Simulation summary

When a tetragonal BaTiO₃(001) thin film (space group P4mm) with aluminum (001) top and bottom electrodes shorted together (17 cation planes thick, ending in BaO, fcc Al strained to fit the film, abrupt single-domain model, planes counted from the interface that the polarization points away from) is calculated with r2SCAN+rVV10 (remark: not checked against measurements; an electrode reconstructed), the polar cation–anion offset (out of plane, cation plane no. 1) is 0.52 Å, the polar cation–anion offset (out of plane, cation plane no. 2) is 0.19 Å, the polar cation–anion offset (out of plane, cation plane no. 3) is 0.16 Å, the polar cation–anion offset (out of plane, cation plane no. 4) is 0.16 Å, the polar cation–anion offset (out of plane, cation plane no. 5) is 0.12 Å and the polar cation–anion offset (out of plane, cation plane no. 6) is 0.13 Å.

When a shorted capacitor of wurtzite GaN (0001) between B-ended TiB2(0001) electrodes (8 cation planes thick, AlB2-type TiB2 strained to fit the film, abrupt single-domain model, planes counted from the interface that the polarization points away from) is calculated with r2SCAN+rVV10 (remark: not checked against measurements; the electrode is strained by up to 5.2%), the polar cation–anion offset (out of plane, cation plane no. 1) is 0.66 Å, the polar cation–anion offset (out of plane, cation plane no. 2) is 0.66 Å, the polar cation–anion offset (out of plane, cation plane no. 3) is 0.66 Å, the polar cation–anion offset (out of plane, cation plane no. 4) is 0.65 Å, the polar cation–anion offset (out of plane, cation plane no. 5) is 0.66 Å and the polar cation–anion offset (out of plane, cation plane no. 6) is 0.66 Å.